1. 4H-SiC [P63mc], Cu on Si's site, 4H polytype, hexagonal (h) Si site, neutral, 3 unpaired electrons: HSE06 (partly with r2SCAN force constants) + T-matrix (remark: not checked against measurements; leaves out scattering by the defect's spin or reorientation; from a small supercell, whose images affect the defect strongly) lowest resonant phonon-scattering frequency (sharp or broad, from the scattering phase shifts) 5.2 THz
2. amorphous InGaZnO_x (In/Ga/Zn molar ratio 5/1/6), 11 non-hydroxyl O atoms (those within 4 Å of the defect) at interstitial H (charge -1; as a hydroxyl; nearest metals In at 2.7 Å, Zn at 2.7 Å, Ga at 2.8 Å, Zn at 2.8 Å and Zn at 3.3 Å): DFT-r2SCAN (remark: not checked against measurements; a learned potential made the glass; it may ionize in a larger cell; metals trap two of the electrons, and in HSE06 such forms are almost never as stable as charge +1; without the cell's charged background, about 0.2 eV higher per unit of positive charge) mean initial-state O 1s binding-energy shift (relative to the same atoms without the defect) -0.02 eV
3. Nb substituting for one Si atom at a depth of 2.6 Å in Si-terminated RhSi(011) (MnP structure), lattice parameters b < a < c: rev-vdW-DF2 height of Nb above the clean surface's top atoms -2.25 Å, displacement of Nb from the lattice site 0.32 Å, distance from Nb to the nearest Rh 2.41 Å, distance from Nb to the nearest Si 2.86 Å, Bader charge of Nb 1.40 e, largest displacement of a host atom 0.51 Å
4. Ru(0001) surface with a monolayer of hydrogen adsorbed at fcc hollow sites, C atom (in a molecule with no bond to the surface; bonded to H, 2 C and Hf; one of 5 alike) of intact adsorbed HfCp(NMe2)3, coverage 0.99 × 10¹⁴ cm⁻²: r2SCAN ΔSCF on r2SCAN+rVV10 geometries (remark: not checked against measurements; at best metastable, as a reacted form is lower; the hole is probably overscreened in this small cell; a charge-transfer final state, so the main line may lie higher) core-level C 1s binding-energy shift (relative to C bonded to H, 2 C and Hf in gaseous HfCp(NMe2)3, after adding the adsorbate-free surface's work function) -0.31 eV, final-state (screening) part of the C 1s shift (relative to C bonded to H, 2 C and Hf in gaseous HfCp(NMe2)3, after adding the adsorbate-free surface's work function) -1.06 eV
5. the reaction CHCC* → CCC* + H* on Al/Cu-terminated θ-CuAl2(101): RPBE//rev-vdW-DF2 (remark: not checked against measurements; the surface itself rearranges) reaction energy (each species adsorbed separately) 0.70 eV
6. O-site N near the a-HfO2/a-InGaZn4O7 interface, z = 2.9 Å into a-InGaZn4O7 (z = 0 at interface 2), bonding neighbors: 1 Ga, 3 Zn: DFT-HSE06 (remark: one site in one model) net spin moment (charge state 0) 1 μB, length of the N atom's shortest bond, to Zn (charge state 0) 1.918 Å, intrinsic atomic orbital (IAO) charge of the N atom (charge state 0) -1.11 e, largest Hirshfeld spin of one atom, on N (charge state 0) 0.71 μB
7. gallium-doped Hf0.75Zr0.25O2, antipolar orthorhombic phase (Pbca), 12.5% of cation sites doped, 3.12% of oxygen sites vacant as compensation, fully relaxed, single Hf21Zr7Ga4O62 SQS: DFT (LDA) (remark: not checked against measurements) shortest edge of the pseudocubic cell 4.945 Å, middle edge of the pseudocubic cell 4.994 Å, longest edge of the pseudocubic cell 5.142 Å
8. rutile tin dioxide, manganese-on-tin substitution (Mn(Sn)), charge +1, spin 2, about C2v symmetry, nucleus: Mn with 6 O at 1.85 to 2.05 Å, part of the defect and with the most spin: r2SCAN on HSE06 geometries (remark: transition-metal guests' couplings missed their lab check; the orbital term is left out, and may be large) isotropic ⁵⁵Mn hyperfine coupling a -88.7 MHz, axial ⁵⁵Mn hyperfine coupling b (A∥ = a + 2b) 3.47 MHz
9. bare (-111) surface of monoclinic ZrO2, O atom (in C12H10Co2O6; bonded to C; one of 4 alike) of reacted dicobalt hexacarbonyl tert-butylacetylene (rearranged), coverage 0.75 × 10¹⁴ cm⁻²: PBEsol ΔSCF on r2SCAN+rVV10 geometries (remark: its lab check passed, but had no case like this; other products may be lower; less sure, as electrons probably drifted into a level that the hole pulls down) core-level O 1s binding energy (from the vacuum level of the adsorbate-free surface, calibrated to one measured line) 538.90 eV, core-level O 1s binding-energy shift (relative to the substrate's own line) 3.56 eV
10. SiH on Mo3Si(110) with Si termination and an F precoverage of 17.7 per nm², periodic surface cell of 1.35 square nanometres: RPBE//rev-vdW-DF2 (remark: the same calculation in rev-vdW-DF2 missed its lab check on clean surfaces; the surface itself rearranges; the layer rearranges into a higher form than its reference, and a lower one may exist; an adsorbed state may be short-lived) formation energy (against SiH4(g) and H2(g)) 1.94 eV, change in adsorption energy from the clean surface (positive if weaker) 2.32 eV
11. amorphous InGaZnO_x (In/Ga/Zn molar ratio 3/1/2), In atom (bonded to 6 O; to 5 O without the defect; 3.94 Å from the defect) at an O vacancy (charge 0; the missing O was bonded to 4 In; nearest metals In at 2.0 Å, In at 2.1 Å, In at 2.2 Å, In at 2.6 Å and Ga at 3.5 Å): DFT-r2SCAN (remark: not checked against measurements; a learned potential made the glass; includes a lasting rearrangement of the glass; with the core hole its sign may differ) initial-state In 1s binding-energy shift (relative to its element's mean in the defect-free film) 0.69 eV, initial-state In 1s binding-energy shift (relative to the same atom without the defect) 0.03 eV
12. O-atom transfer NiCl2(g) + N2O(g) → NiOCl2(g) + N2(g): r2SCAN-D4//ωB97X-D3(BJ) (remark: the same calculation in ωB97M-V missed its lab check on activation energies; a far lower saddle may exist) activation enthalpy at 298 K (from separated reactants, quintet path) 230.2 kJ/mol
13. a-HfAl2O5, one Ar atom, at rest in the deepest energy well of a single cell, centered 0.74 Å from the closest atom of the undisturbed matrix, with a closest contact of 2.59 Å between Ar and O: r2SCAN+rVV10 (remark: a learned potential made the glass; bonds of the glass change; counted from a lower form of the glass) Bader charge of Ar -0.01 e, largest displacement of an atom of the glass 1.99 Å, strain energy of the glass 1.18 eV
14. wurtzite aluminum nitride, pair made of a gallium-on-aluminum substitution and a titanium-on-aluminum substitution (Ga(Al)–Ti(Al)), charge 0, spin 1/2, about C1 symmetry, nucleus: Al with 4 N at 1.88 to 1.90 Å, 3.0 Å from the atom with the most spin: DFT-HSE06 (remark: the isotropic part lacks core polarization) isotropic ²⁷Al hyperfine coupling a 9.48 MHz, axial ²⁷Al hyperfine coupling b (A∥ = a + 2b) 0.65 MHz
15. monoclinic HfO2 [P21/c], La on Hf's site next to interstitial Cu, charge +2, atom: O with 1 Cu at 1.80 Å, 2 Hf at 2.18 to 2.25 Å and 1 La at 2.46 Å, 1.8 Å from the defect: r2SCAN ΔSCF (remark: such values missed their lab check; less sure, as charge may have moved towards the hole) core-level O 1s binding-energy shift (relative to the same site in the perfect crystal) 1.02 eV, core-level O 1s binding-energy shift (relative to the mean over O's sites in the perfect crystal) 0.78 eV, final-state (screening) part of the O 1s shift (relative to the same site in the perfect crystal) -0.60 eV
16. O on As's site near the interface of Al2O3 on As-terminated In0.5Ga0.5As(001), 9.4 Å into the In0.5Ga0.5As from interface 2, the lower As-terminated (001) face of In0.5Ga0.5As against Al2O3, at a site bonded to 2 Ga + 2 In: DFT-HSE06 (remark: one site in one model; this method missed its lab check) effective correlation energy U (charge 0) -0.29 eV
17. α-Al2O3 [R-3c], La on Al's site next to a vacancy of O, net spin 1 μB at charge +3 and 0 μB at charge +2: HISS + one-dimensional multiphonon theory with HSE06 coupling (remark: the repulsion is overstated; such values missed their lab check badly, and real capture can be far faster) direct multiphonon capture cross-section at 300 K (hole capture at charge +2) 2.4e-22 cm²
18. amorphous InGaZnO_x (In/Ga/Zn molar ratio 2/3/1), O atom (bonded to 1 In and 2 Ga; to 1 In and 3 Ga without the defect; 3.65 Å from the defect) at interstitial H (charge -1; as a hydroxyl; nearest metals Ga at 2.3 Å, Zn at 2.5 Å, In at 2.6 Å, Ga at 3.1 Å and In at 3.1 Å): LAK on r2SCAN geometries (remark: such values missed their lab check; a learned potential made the glass; metals trap two of the electrons, and in HSE06 such forms are almost never as stable as charge +1; includes a lasting rearrangement of the glass) quadrupole coupling C_Q of ¹⁷O 5.52 MHz
19. amorphous In-Zn-O with In:Zn = 1:2, In atom (bonded to 4 O; 3.68 Å from the defect) at an O vacancy holding two H (charge +2; as one H on metal and a hydroxyl; the missing O was bonded to 1 In and 3 Zn; nearest metals Zn at 1.7 Å, In at 1.9 Å, Zn at 2.2 Å, Zn at 2.7 Å and In at 3.3 Å): DFT-r2SCAN (remark: not checked against measurements; a learned potential made the glass; without the cell's charged background, about 0.2 eV higher per unit of positive charge; with the core hole its sign may differ) initial-state In 1s binding-energy shift (relative to its element's mean in the defect-free film) 0.23 eV, initial-state In 1s binding-energy shift (relative to the same atom without the defect) 0.08 eV
20. H3PO4-facilitated reaction of water with SiH3-H that breaks the Si–H bond in aqueous solution, adduct-free direct pathway, 1 M etchant, 3 added explicit waters: PBE0-D3(BJ)/SMD//B3LYP-D4 (remark: this method missed its lab check) Gibbs energy of the reactant complex relative to the separated reactants (25 °C) 26.5 kJ/mol, Gibbs energy of the transition state relative to the separated reactants (Si-O forms, Si-H breaks and 4 H transfers, 25 °C) 116.7 kJ/mol, Gibbs energy of the product complex relative to the separated reactants (25 °C) -27.8 kJ/mol
21. amorphous SiO2 with 4.1 OH/nm², band of the torsion of OH bonded to Si (mixed with the motion of the slab's own bonds; skeletal bend at Si bonded to four O; the higher in wavenumber of 2 such; one mode per cell) at the reacting site after the step O-H* + SiMe3(OEt) → O-SiMe2(OEt)* + CH4, slab model with a cell area of 1.5 nm²: DFT-PBEsol (remark: such values missed their lab check in r2SCAN+rVV10; one small patch, and a learned potential made the glass; the product may have lower forms; less sure, as it couples to atoms that were held) harmonic wavenumber 845 cm-1
22. Si(111), with one F on each top Si atom, surface Si atom (bonded to 3 Si, and to Cl of the adsorbate; 1.6 Å below the adsorbate-free surface's top heavy atom) beside reacted ZrCl4 (split into Cl3FZr (with F from the slab, on F) and Cl (on Si)), coverage 0.87 per nm²: HSE06 ΔSCF on r2SCAN+rVV10 geometries (remark: its lab check passed, but had no case like this; an idealized termination; other products may be lower) core-level Si 2p3/2 binding energy (from the vacuum level of the adsorbate-free surface, calibrated to one measured line) 106.94 eV, core-level Si 2p3/2 binding-energy shift (relative to the substrate's own line) 0.76 eV
23. amorphous In-Ga-O with In:Ga = 2:1, O atom (bonded to 2 In and 1 Ga; 3.93 Å from the defect) at interstitial H (charge +1; as a hydroxyl; nearest metals In at 2.5 Å, In at 2.5 Å, In at 2.8 Å, In at 3.0 Å and In at 3.1 Å): LAK on r2SCAN geometries (remark: such values missed their lab check; a learned potential made the glass) quadrupole coupling C_Q of ¹⁷O 5.25 MHz
24. ZB gallium arsenide, pair made of antisite arsenic on the gallium sublattice and a silicon-on-gallium substitution (As(Ga)–Si(Ga)), charge +1, atom: As with 4 As at 2.53 to 2.73 Å, part of the defect: HSE06 ΔSCF on r2SCAN geometries (remark: such values missed their lab check; one k-point can split like atoms by about 0.3 eV) core-level As 3d binding-energy shift (relative to the perfect crystal) 1.10 eV
25. amorphous InGaZnO_x (In/Ga/Zn molar ratio 1/3/6), O atom (neighbours Ga at 1.93 Å (which has 4 O), Zn at 1.97 Å (4 O), Zn at 1.99 Å (3 O), In at 2.16 Å (5 O); 2.54 Å from the defect) at an O vacancy (charge +2; the missing O was bonded to 1 Ga and 3 Zn; nearest metals Zn at 2.0 Å, Zn at 2.5 Å, Zn at 2.8 Å, Zn at 2.8 Å and Ga at 3.0 Å): HSE06 ΔSCF on r2SCAN geometries (remark: not checked against measurements; a learned potential made the glass; includes a lasting rearrangement of the glass; without the cell's charged background, about 0.2 eV higher per unit of positive charge) core-level O 1s binding-energy shift (relative to its element's mean in the defect-free film) 1.23 eV
26. cubic Y2O3 [Ia-3], vacancy of O next to a vacancy of Y, charge -2, spin 1/2, on the Y site with 6 O at a mean 2.28 Å, about C1 symmetry, nucleus: Y with 5 O at 2.11 to 2.34 Å, 3.7 Å from the atom with the most spin: DFT-HSE06 net spin on the atom (in its Voronoi cell) 0.135 electrons, net s spin on the atom (in its PAW sphere) 0.006 electrons, net p spin on the atom (in its PAW sphere) 0.025 electrons, net d spin on the atom (in its PAW sphere) 0.033 electrons, net f spin on the atom (in its PAW sphere) 0.003 electrons
27. uncovered (111) face of iridium, W atom (in Cl4W; bonded to 4 Cl, and to 2 Ir of the surface) of the adsorbed product of the step WCl5 → WCl4* + Cl*, coverage 0.98 × 10¹⁴ cm⁻²: r2SCAN ΔSCF on r2SCAN+rVV10 geometries (remark: its lab check passed, but had no case like this; its calibration, in a metal, may not carry over; the product may have lower forms; about the mean of a spin-split line; less sure for a transition metal in a compound) core-level W 4f7/2 binding energy (from the Fermi level, calibrated to one measured line) 32.44 eV
28. B-O bond of B(OH)F-OSi(OH)3 (model cluster of borosilicate glass) cleaved in water by HF with added HCl, microsolvated by 3 additional H2O, c(preassociated etchant) = 1 mol/L, associative path: PBE0-D3(BJ)/SMD//B3LYP-D4 (remark: this method missed its lab check; the change with temperature is unreliable; rough, as its top isn't a saddle) log10 of the Eyring rate per bond in s⁻¹ (80 °C, 1 mol/L of preassociated etchant) 6.5
29. Si dangling bond (backed by three O) with added NH2 near the interface of SiO2 on Si(110), in the amorphous SiO2, 4.3 Å away from interface 2: DFT-HSE06 (remark: one site in one model; the site was built around H, so may be tight; a lower structure may be missing; not checked against measurements) binding energy (positive if bound) relative to a free NH2 radical (charge 0 before and after) 4.92 eV, binding energy (positive if bound) relative to a free NH2 radical (Fermi level at the VBM of Si) 4.08 eV, binding energy (positive if bound) relative to a free NH2 radical (Fermi level at mid-gap of Si) 4.64 eV, binding energy (positive if bound) relative to a free NH2 radical (Fermi level at the CBM of Si) 4.92 eV
30. ordered Ga0.75Al0.25P [P-43m], manganese-on-gallium substitution (Mn(Ga)), alloy with ordered site occupancies: DFT-HSE06 (remark: a charge may not be stable; this method missed its lab check) highest stable charge 1 e
31. amorphous InGaZnO_x (In/Ga/Zn molar ratio 1/3/2), O atom (bonded to 2 Ga and 2 Zn at 1.83 to 2.11 Å), no defects, quench #6: r2SCAN with semicore states (remark: such values missed their lab check; a learned potential made the glass) quadrupole coupling C_Q of ¹⁷O 4.09 MHz
32. MgZn3Se4 [P-43m], Sr on Zn's site, an ordered alloy, in the growth that favours it most, with chemical potentials relative to the elements of -3.01 eV for Sr and 0 eV for Zn: r2SCAN with HSE06 band edges (remark: not converged with the cell's size; not checked against measurements) formation energy with Fermi level at valence band top (charge +2) 2.02 eV, formation energy with Fermi level at valence band top (charge 0) 1.53 eV, formation energy with Fermi level in mid gap 1.53 eV